DFT results

crystal	space group	system	method	remark	result
RhCl(PF3) adsorbed on Rh(111) already carrying 2.0 CN adsorbates per square nanometre	-	lateral cell area: 1.01 nm²	rev-vdW-DF2	-	shortest Rh_ads–Rh_surf distance 2.69 Å; minimum adsorbate–surface Cl–Rh distance 2.38 Å; intra-adsorbate Rh–Cl bond length 2.40 Å; intra-adsorbate Rh–P bond length 2.15 Å; intra-adsorbate F–P bond length 1.57 Å
reaction cyclo[CCCHCHCH]* → CCHCHCHC* on Ru/Si-terminated CsCl-type RuSi(110)	-	-	harmonic transition-state theory on optB88-vdW//rev-vdW-DF2	the same calculation in rev-vdW-DF2 missed its lab check on barriers	log10 of the forward rate constant in s⁻¹ at 200 °C 3.7; log10 of the forward rate constant in s⁻¹ at 300 °C 5.4; log10 of the forward rate constant in s⁻¹ at 400 °C 6.6; log₁₀ of the backward rate constant k_b (s⁻¹) at 300 °C 5.2
melt-quenched amorphous InGaZnO4 (quench rate 270 K/ps)	-	O atom (bonded to 2 In and 1 Ga; 3.90 Å from the defect) at an O vacancy (charge 0; the missing O was bonded to 2 In, 1 Ga and 1 Zn; nearest metals Zn at 1.8 Å, In at 1.9 Å, In at 2.7 Å, Ga at 3.3 Å and Ga at 3.5 Å)	HSE06 on r2SCAN geometries	such values missed their lab check; a learned potential made the glass; includes a lasting rearrangement of the glass	¹⁷O quadrupolar coupling constant C_Q 4.30 MHz
isolated H⁰–Fe⁰ atom pair	-	pair energy minus the sum of the isolated-atom energies, lowest state found	scalar-relativistic r2SCAN	not checked against measurements	interatomic potential at 0.25 Å 394.2 eV; interatomic potential at 0.3 Å 259.2 eV; interatomic potential at 0.35 Å 174.8 eV; interatomic potential at 0.4 Å 120.8 eV; interatomic potential at 0.45 Å 85.37 eV; interatomic potential at 0.5 Å 61.60 eV
silicon dangling bond back-bonded to three nitrogen atoms near the interface of Si3N4 on polar Al0.25Ga0.75N faces	-	1.0 Å into the amorphous Si3N4 from interface 2, the N face, (000-1), of Al0.25Ga0.75N against Si3N4, total charge 0, reaction: among the atoms of Si• + HCl, a step that breaks N-Si and Si-H and forms N-H and Si-Cl	RPBE	one path at one site in one model; not checked against measurements	relative energy of the initial state (zero: separated neutral dangling bond and HCl gas molecule) 1.02 eV; reaction energy for infinitely separated reactants and products 1.61 eV
Al2SiO5 with an amorphous structure	-	reaction Si-O + HF → Si-F + H-O of one molecule with one Si-O bond, at one 1.7 Å bond picked as typical, with the attacked Si bonded to 4 O, and the leaving O to 2 Si and 1 Al at angles of 92° and 139° to the bond, with the molecule beside it, before it reacts	r2SCAN+rVV10	a learned potential made the glass; other bonds change too	d(Si–O) between the attacked and leaving atoms 1.67 Å; Si···F separation of the attacked centre and the guest molecule's F 4.43 Å; distance between the F of the molecule and the transferred H 1.06 Å; distance between the leaving O and the transferred H 4.06 Å
pristine NiAl (110) facet	-	surface Al atom (bonded to 6 Ni and 2 Al, and to Cl of the adsorbate; 0.2 Å above the adsorbate-free surface's top heavy atom; one of 2 alike) beside intact adsorbed GaCl3, surface coverage 1.08 nm⁻²	RPBE ΔSCF on r2SCAN+rVV10 geometries	its lab check passed, but had no case like this; its calibration, in a metal, may not carry over; at best metastable, as a reacted form is lower	binding energy E_b of the aluminum 2p3/2 level with respect to the Fermi energy after calibration to one experimental line 72.96 eV
amorphous Ga-Zn oxide (Ga:Zn = 1:1)	-	O atom (neighbours Ga at 1.80 Å (which has 4 O), Zn at 1.94 Å (5 O), Zn at 1.96 Å (4 O)), defect-free, quenched sample 2	r2SCAN ΔSCF	not checked against measurements; a learned potential made the glass	ΔBE(O 1s) relative to the O mean in the defect-free film -0.32 eV
a-In-Ga-O (cation ratio In:Ga = 1:5)	-	O atom (neighbours Ga at 1.84 Å (which has 3 O), Ga at 1.89 Å (4 O), Ga at 1.99 Å (5 O); 2.83 Å from the defect) at an O vacancy (charge +1; the missing O was bonded to 3 Ga; nearest metals Ga at 1.8 Å, Ga at 1.8 Å, Ga at 2.0 Å, Ga at 3.3 Å and Ga at 3.5 Å)	HSE06 on r2SCAN geometries	a learned potential made the glass; this form is never the stable one in HSE06	local s spin magnetization inside the PAW sphere 0.006 electrons; n_p↑ − n_p↓ within the atomic PAW sphere 0.045 electrons
Ge(100)-(2×1), with one H on each dimer atom	-	Ge2H6 adsorbed, 1.28 nm² cell	r2SCAN+rVV10	-	shortest Ge–H distance between the molecule and the surface (Ge in the molecule, H in the surface) 2.89 Å
gallium arsenide	F-43m	C_Ga at the perfect screw dislocation, Burgers vector 1/2⟨110⟩, line along ⟨110⟩, core structure: glide set, reconstructed with a double period, one defect per 16.0 Å of line	DFT (r2SCAN)	not checked against measurements	Fermi level above the bulk VBM at which the defect at the core changes between charge states +1 and -1 0.43 eV; charge transition level ε(+1/0) in the bulk, relative to the VBM 0.85 eV
tantalum nitride	P-6m2	V_N–He complex, He with 2 N and 4 Ta neighbors	DFT (r2SCAN)	rough, from a coarse k-mesh	trace of the relaxation volume tensor 2.6 Å3
β-silicon nitride	-	C–Mg defect pair (C_Si–Mg_Si), charge -1, C1 symmetry, local vibrational mode: the 2nd highest of 3 found about its light atoms	DFT (r2SCAN)	further local modes may be missing	fractional contribution of the defect's carbon atom to the kinetic energy of the mode 0.50; fraction of the mode's kinetic energy on one N atom 1.40 Å from the defect C atom 0.14; fraction of the mode's kinetic energy on one N atom 1.42 Å from the defect C atom 0.07; fraction of the mode's kinetic energy on one N atom 1.32 Å from the defect C atom 0.02; polar angle θ of the displacement relative to c (defect C) 57 degrees
gas-phase reaction TiCp2Cl2 + NH3 → TiCpCl2(NH2) + CpH	-	-	transition-state theory on CCSD(T)//PBE0-D3(BJ)	not checked against measurements; the barrier from the reactants' complex may be much higher	base-10 logarithm of the per-molecule reaction rate in s⁻¹ at 200 °C and p(co-reactant) = 100 Pa -12.3; base-10 logarithm of the per-molecule reaction rate in s⁻¹ at 300 °C and p(co-reactant) = 100 Pa -9.6; base-10 logarithm of the per-molecule reaction rate in s⁻¹ at 400 °C and p(co-reactant) = 100 Pa -7.7
TiN(111) surface with 1 ML of NH at the lattice positions of the next N layer	-	RuO4 adsorbed, slab cell with a surface area of 0.93 nm²	transition-state theory on rev-vdW-DF2//r2SCAN+rVV10	not checked against measurements; a structure isn't fully relaxed; includes a rearrangement of the surface	Arrhenius activation energy for molecular desorption (250 °C) 2.00 eV; log10 of the rate constant for non-dissociative desorption in s⁻¹ at 150 °C -7.4; log10 of the rate constant for non-dissociative desorption in s⁻¹ at 250 °C -2.8; log10 of the rate constant for non-dissociative desorption in s⁻¹ at 350 °C 0.3; log10 of the rate constant for non-dissociative desorption in s⁻¹ at 450 °C 2.4
gas-phase dissociative ionization e⁻ + Ru(chd)(CO) → Ru(CO)⁺ + chd + 2 e⁻	-	chd: 1,3-cyclohexadiene	PBE0-D3(BJ)//ωB97X-D3(BJ)	not checked against measurements	E_th (thermochemical, 0 K) 10.18 eV
the gas-phase reaction HfCl3(NEt2) → HfCl3 + NEt2	-	-	PBE0-D3(BJ)	not checked against measurements	bond strength as the dissociation enthalpy at T = 298 K 387.8 kJ mol⁻¹; entropy of reaction at 298 K and 1 bar 180 J/(mol K)
H-capped (001) face of silicon with 2×1 periodicity	-	band of the bend of SiH bonded to Ge and two Si (2 modes per cell) at the reacting site after the step H* + H* → H2(g) (with one atom from each of two neighbouring top atoms that aren't dimerised (SiH-H and GeH-H); each site atom also has an outer H), A_cell = 2.4 nm²	r2SCAN+rVV10	the product may have lower forms	lowest harmonic frequency in the band 611 1/cm; position of the band's highest-lying mode in the harmonic approximation 625 1/cm
bare W(110)	-	Mo(C6H6)2 adsorbed on a full inhibitor layer of aniline (bound by aniline → C6H6N* + ½ H2; 2.0 per nm²), less one molecule per cell,, 1.48 nm² cell	r2SCAN+rVV10	not checked against measurements; a structure isn't fully relaxed	adsorption energy of the intact molecule, negative when bound -4.06 eV
amorphous Al2O3 with 7.2 OH per nm², carrying the product of O-H* + Ru(EtCp)2 → O-Ru(EtCp)* + EtCpH	-	reaction Ru(EtCp)* + H2 → RuH* + EtCpH, 1.11 nm² cell	r2SCAN+rVV10	not checked against measurements; one patch of a glass that a learned potential made; the reference surface relaxed to a lower form; the slab has a lower form	reaction energy before product desorption, relative to the separated reactants 0.26 eV; overall energy change of reaction from isolated reactants to isolated products 3.97 eV; reaction energy including product desorption, relative to the separated reactants, with the surface annealed 3.34 eV; desorption energy of the gaseous by-product 3.71 eV
Ge-doped GaAs (F-43m, 6.25% of Ga sites substituted, 1.4×10²¹ cm⁻³)	-	neutral dopants on a regular lattice, r2SCAN cell of the dopant-free crystal	DFT (r2SCAN)	not checked against measurements	SOC-induced change in E_F − E_CBM (undoped host, rigid-band approximation, same electron concentration) -0.001 eV
C-on-S substitutional defect in suspended monolayer 2H-WS2 subjected to 2% equibiaxial tension	-	-	r2SCAN+rVV10	such values missed their lab check	(0/−) charge transition level above the VBM 1.13 eV; (0/−) charge transition level below the CBM 0.34 eV; absolute (0/-1) transition level (vacuum level = 0) -4.69 eV
In-Ga-Zn oxide (amorphous, 1:3:2 metal atomic ratio)	-	Zn atom (bonded to 4 O; 3.83 Å from the defect) at an O vacancy holding one H (charge +1; as H on metal; the missing O was bonded to 1 In, 1 Ga and 2 Zn; nearest metals Ga at 1.7 Å, Zn at 2.1 Å, Zn at 2.3 Å, In at 2.8 Å and Ga at 3.5 Å)	LAK on r2SCAN geometries	such values missed their lab check; a learned potential made the glass	⁶⁷Zn quadrupolar coupling constant C_Q 25.8 MHz
dinickel silicide	Pnma	V_Ni–H complex, energetically preferred Ni site, 2 Ni and 1 Si around H, vacancy creation energy counted, H supplied by H2 gas, removed Ni transferred to its elemental reservoir	RPBE on rescaled r2SCAN geometries	not checked against measurements	heat of solution without zero-point correction 1.90 eV; ZPE-corrected solution energy (ZPE from r2SCAN) 1.94 eV
dissociative electron attachment to gas-phase CrO2F2 yielding O⁻ and CrOF2	-	-	r2SCAN-D4//ωB97X-D3(BJ)	not checked against measurements; the double hybrid and the other functionals disagree	E_th (thermochemical, 0 K) 3.29 eV
bare CoSi2(111), ending in a Si-Co-Si trilayer	-	S atom (in SH; bonded to H, and to Si and Co of the surface) of reacted H2S (split into SH (on Co and Si) and H (on Co)), coverage 0.91 per nm²	PBEsol ΔSCF on r2SCAN+rVV10 geometries	not checked against measurements; other products may be lower	S 2p3/2 BE shift from S with 2 bonded H neighbors in H2S vapor (WF of the adsorbate-free surface added) -2.37 eV
tetragonal (P42/nmc) Hf0.5Zr0.5O2 with Eu on 18.8% of the cation sites and compensating vacancies on 4.69% of the O sites	-	stress-free, one quasi-random Hf13Zr13Eu6O61 cell	r2SCAN+rVV10	the tetragonal cell is distorted, and is tetragonal only on average; nearer to cubic than to tetragonal	average Bader charge of Eu 2.22 e; average Bader charge of Hf 2.73 e; average Bader charge of Zr 2.69 e; average Bader charge of O -1.37 e
gas-phase negative ion formation via e⁻ + ZrCl4(C2H4) → ZrCl3(C2H4)⁻ + Cl	-	-	B2GP-PLYP-D3(BJ)//ωB97X-D3(BJ)	not checked against measurements	E_th (thermochemical, 0 K) 1.59 eV
glassy Ga2O3	-	O atom (bonded to 3 Ga; 2.30 Å from the defect) at an O vacancy holding one H (charge -1; as H on metal; the missing O was bonded to 3 Ga; nearest metals Ga at 1.8 Å, Ga at 1.9 Å, Ga at 2.4 Å, Ga at 3.3 Å and Ga at 3.6 Å)	HSE06 on r2SCAN geometries	such values missed their lab check; a learned potential made the glass; metals trap two of the electrons, and in HSE06 such forms are almost never as stable as charge +1	¹⁷O quadrupolar coupling constant C_Q 6.25 MHz
rutile-phase TiO2 containing 2 Ga in place of Ti and 1 vacant O site per 16 formula units	-	lowest in energy of the arrangements tried, relaxed to σ_ij = 0, Cm space group	r2SCAN+rVV10	not checked against measurements	average length of the bonds to titanium 1.943 Å; d_min of Ti bonds 1.746 Å; effective coordination number (ECN) of titanium 5.7; largest titanium shift from the ideal position 0.35 Å; average length of the bonds to gallium 1.938 Å; d_min of Ga bonds 1.854 Å
monoclinic ZrO2(-111), hydroxylated (4.5 bridging OH per nm²)	-	tricarbonyl(trimethylenemethane)ruthenium adsorbed on a full inhibitor layer of trimethoxy(propyl)silane (bound by Si(nPr)(OMe)3 + H* → SiC5H13O2* + CH4O; 2.3 per nm²), less one molecule per cell,, slab cell with a surface area of 1.33 nm²	HSE06-D3(BJ)//r2SCAN+rVV10	not checked against measurements	adsorption energy of the intact molecule, negative when bound -1.17 eV
Hf(MeCp)2Me(OMe) adsorbed on dried amorphous SiO2, with strained, exposed Si and 1.4 free OH per nm²	-	0.69 intact molecules per nm²	r2SCAN+rVV10	one small patch, and a learned potential made the glass; the surface is metastable, as it has a lower form	shortest Hf-O bond length between adsorbate and surface 2.38 Å; shortest O-Si bond length between adsorbate and surface 1.70 Å; largest Hf-O bond length change upon adsorption 0.341 Å; largest Hf-C bond length change upon adsorption -0.066 Å; largest C-O bond length change upon adsorption 0.062 Å